Computed values

Crystal; Space group; System; Method; Remark; Result
MoSeTe; P-6m2; P-6m2 order with 7% unlike pairs; optB88-vdW; doubtful: it includes the strain energy of another functional's geometry; E_f -0.37 eV/atom
Pb2TeSeO6; Pm; -; SevenNet-l3i5 (machine-learned potential); -; volume 17.7 Å³ per atom
SrScGeH; P-6m2; -; r²SCAN; -; lowest q = 0 optical phonon frequency ν_opt (minus sign if imaginary) 94.63 cm⁻¹
In2Al4N5Sb; P3m1; -1% (0001) biaxial strain; LDA; -; "density of states N(E) averaged over approximately E_F ± 0.4 eV 0.114 states/eV per atom; strain-induced change in total energy 2.947 meV atom⁻¹; ⟨σ_∥⟩ (tension positive) -3.456 GPa"
PdReS2Se2; P3m1; -; rev-vdW-DF2; -; volume 19.8 Å³ per atom
chalcopyrite MgSiAs2; I-42d; -; GGA-PBEsol; -; B_0 62 GPa
TiMn2; P63/mmc; -; GGA-PBE; -; density of states N(E) averaged over approximately E_F ± 0.4 eV 1.278 states/eV per atom
CsTlF3; Fm-3m; +1.6% (110) biaxial strain; GGA-PBEsol; -; volume 21.4 Å³ per atom
AuBiS4; P2/m; -; SevenNet-l3i5 (machine-learned potential); -; B_0 18 GPa
HfZr4CN4; Imm2; -; GGA-PBEsol; -; "lattice parameter along the a axis 3.230 Å; cell parameter along the b axis 4.563 Å; c-axis lattice parameter 16.16 Å; mass density 8.528 g cm⁻³; mean nearest-neighbour (NN) spacing 2.266 Å; distance from hafnium to the closest atom in its first coordination shell 2.240 Å"
ordered Ga0.5Al0.5Sb; P-4m2; -2% (001) biaxial strain; GGA-PBE; -; "strain-induced change in total energy 6.342 meV atom⁻¹; ⟨σ_∥⟩ (tension positive) -1.690 GPa"
GeS; -; sheet, on the lattice of GeSe; GGA-PBE; without LO-TO splitting; top zone-centre optical mode 343 cm⁻¹